LDA run on MgCu2O3 (Pmmn), F substituting for O (5-fold site), 8.33% F finished: mean density of states in a window of roughly ±0.4 eV centred on EF = 0.385 states/eV per atom
HSEsol run on ScCo4Sb2 (P42/mnm), (100) surface, 10.9 Å film finished: total magnetic moment per atom = 1.01 μB/atom
GGA-PBEsol run on SnSi2Ge3 (Cc), neutral tin self-interstitial (Sn(i)), relative to the pure elements, supercell of 36 atoms (remark: doubtful) finished: defect formation energy = 3.32 eV
HSE06 run on Ru3CoRh2Al6 intermetallic (Cmmm) finished: calculated electronic band gap = 0.00 eV
r2SCAN+SOC run on Sc5Pt4Sn intermetallic (P4/mmm), titanium replacing scandium (Ti(Sc)) (site 3 of 3), 1 out of 20 finished: mean density of states in a window of roughly ±0.4 eV centred on EF = 0.640 states/eV per atom
GGA-PBEsol run on BaRuV2O8 (P-3m1), (10-10) surface, 14.3 Å film finished: mean density of states in a window of roughly ±0.2 eV centred on EF = 0.376 states/eV per atom, spin polarization near EF = 9.31 %, largest on-site spin moment = 1.092 μB
r²SCAN run on Ag2HgSiS3Te (Cm), (010) surface, 11.9 Å film finished: ionization potential = 5.88 eV
HSE06 run on MoGeSi(110) (P4/mmm), slab thickness = 6.9 Å finished: mean density of states in a window of roughly ±0.2 eV centred on EF = 0.453 states/eV per atom
GGA-PBEsol run on RhBaTeO6(11-20) (P312), slab thickness = 10.5 Å finished: surface energy per unit area = 0.96 J/m²
HSE06 run on rubidium magnesium hydride Rb3MgH5 (I4/mcm), sodium replacing rubidium (Na(Rb)) (8-fold site), 1 out of 12 finished: calculated largest spacing between adjacent energy levels near the Fermi level = 3.994 eV, calculated gap between the highest occupied and lowest unoccupied levels = 3.994 eV
HISS run on BaPdSn intermetallic (P2_13), (001) face, slab thickness = 7.1 Å finished: mean density of states in a window of roughly ±0.2 eV centred on EF = 0.545 states/eV per atom
r2SCAN-L run on Rb2IBrF2 (Cmcm) (remark: doubtful: it includes the strain energy of another functional's geometry) finished: formation enthalpy = -1.95 eV/atom
HSE06 run on indium aluminum telluride InAlTe3 (P2_1/c), (010) face, slab thickness = 16.2 Å (remark: doubtful: the cells may differ in a second way, such as a distortion that only some of them made, so their differences needn't come from the stated change) finished: ionization potential = 5.97 eV
HSE12+SOC run on Si3Ge2Sn (Pmm2), neutral tin-on-germanium antisite defect (Sn(Ge)) (next to 4 Si), supercell of 24 atoms finished: calculated largest spacing between adjacent energy levels near the Fermi level = 0.674 eV, calculated gap between the highest occupied and lowest unoccupied levels = 0.674 eV
SevenNet-l3i5 (machine-learned potential) run on NbAl4 intermetallic (Cm) finished: formation enthalpy = -0.29 eV/atom
HSE06 run on copper germanium selenide(100) (Cmc2_1), slab thickness = 11.7 Å finished: ionization potential = 5.38 eV
r2SCAN+rVV10 run on ordered Ge0.375Si0.625 (I-42m), phosphorus replacing germanium (P(Ge)) (site 1 of 2), 1 out of 12 finished: substitution energy E_sub = 0.33 eV
r²SCAN run on Ca2Pt2In intermetallic (C2/c), (100) face, slab thickness = 4.8 Å finished: electron work function = 3.01 eV
r2SCAN+rVV10 run on BaCuCrTe3 (P21/m), (010) surface, 4.2 Å film finished: ionization potential = 4.73 eV
r2SCAN+SOC run on Sc4IrCu2Zn intermetallic (R-3m), neutral zinc vacancy (V(Zn)), relative to the pure elements, supercell of 32 atoms (remark: doubtful: it includes the strain energy of another functional's geometry) finished: defect formation energy = 1.42 eV
r²SCAN run on WCo intermetallic (P6_3/mmc), nickel replacing cobalt (Ni(Co)), 1 out of 18 finished: mean density of states in a window of roughly ±0.4 eV centred on EF = 0.851 states/eV per atom
GGA-PBEsol run on ytterbium nickel carbide YbNiC2 (Amm2), neutral carbon vacancy (V(C)), relative to the pure elements, supercell of 32 atoms finished: defect formation energy = 2.18 eV
GGA-PBEsol run on HfPtGe (Pnma), (001) surface, 19.1 Å film finished: electron work function = 4.30 eV
LDA run on Al6GaP3As4 (C2/m) finished: mean density of states in a window of roughly ±0.4 eV centred on EF = 0.387 states/eV per atom